| formula | symmetry | case | functional | remark | result |
|---|---|---|---|---|---|
| HfO2 | Pca2_1, no. 29 | Sr_{Hf}–Y_{Hf} complex | r²SCAN | the host may rearrange around Sr_Hf–Y_Hf(+1) | transition level above valence band (+1/0) 0.04 eV |
| Ba2Ti4O9F2 | C2/m, no. 12 | O_{i} center | r2SCAN with HSE06 band edges | further charges may be stable | transition level above valence band (+3/0) 0.86 eV; transition level below conduction band (+3/0) 3.25 eV; transition level above valence band (0/-2) 2.51 eV; transition level below conduction band (0/-2) 1.60 eV |